First-principles data

orthorhombic KSrBr$_3$ (space group Cmcm, No. 63) by DFT-r2SCAN => directionally averaged hole effective mass (harmonic mean) 1.383 m0
orthorhombic ordered Na$_{0.25}$Li$_{0.75}$S (space group C222, No. 21) by DFT-HSE06 => directionally averaged hole effective mass (harmonic mean) 0.789 m0
tetragonal CsMgTlF$_4$ (space group I4mm, No. 107) by DFT (LDA) => directionally averaged hole effective mass (harmonic mean) 1.129 m0
hexagonal germanium diiodide (space group P6$_3$mc, No. 186), isolated sheet, number of layers: 4 by MS0 => directionally averaged hole effective mass (harmonic mean) 1.339 m0